Computed values

Sc3B3N (Cmcm)
functional: PBEsol
computed band gap E_g: 0.00 eV

intermetallic LaAuSn (F-43m)
functional: HSE06
computed band gap E_g: 0.32 eV